DFT results

Task: estimate the B3LYP-D4/C-PCM with no outer waters result for [Cu(CN)₂(H₂O)₂]- (solvent: water) (roughly seesaw, singlet, ligand bound by 2 C; ligand, in any protonation state: cyanide).
Answer: interatomic distance from Cu to the ligand's C donor atom 1.920 Å and Cu–O(water) bond distance 2.491 Å